First-principles data

Compound	Space group	System	Method	Substitutional energy [eV]
D019 Ti$_{3}$Sn	P6$_{3}$/mmc, hexagonal	iridium on the tin site (IrSn), sublattice concentration 1/6	r2SCAN+SOC	0.01